First-principles data

Q: What does DFT (LDA) give for YHf2Rh3 (101) (space group #123) (film 9.2 angstroms in thickness)?
A: The work function φ is 3.91 eV.

Q: What does BEEF-vdW give for SrMgAgSn2 (100) (space group #119) (film 6.9 angstroms in thickness)?
A: The work function φ is 3.84 eV.

Q: What does HSE12s give for the (010) surface of NiCu5Al6 (space group Cmmm) (12.3 Å film) (remark: doubtful: the k-mesh, or the interpolation on it, may be too coarse)?
A: The work function φ is 4.59 eV.

Q: What does vdW-DF3-opt1 give for HfZr2Rh2NiAl3 (010) (space group #38) (film 6.1 angstroms in thickness)?
A: The work function φ is 3.86 eV.

Q: What does DFT (LDA) give for CaZn2GaAl (100) (space group #119) (film 4.1 angstroms in thickness)?
A: The work function φ is 3.37 eV.

Q: What does DFT-r2SCAN give for the (10-11) surface of Rh2Ni3 (space group R-3m) (8.9 Å film) (remark: doubtful)?
A: The work function φ is 4.60 eV.

Task: estimate the DFT-HSE06 result for TiAuCuIn (110) (space group #216) (film 9.0 angstroms in thickness).
Answer: work function φ 4.69 eV

Task: estimate the DFT-PBEsol result for substitutional bismuth on the calcium site (Bi_Ca) in a sheet of CaMgSbI (site fraction 1/8) (remark: doubtful).
Answer: work function φ 4.21 eV